When PbS (Fm-3m) is measured, the formation enthalpy is -98.32 kJ/mol (single crystal, 298.15 K). hexagonal PbS in P6$_{3}$mc, #186 was studied in PBE (remark: doubtful: it includes the strain energy of another functional's geometry), where its formation energy per atom equals -0.49 eV per atom.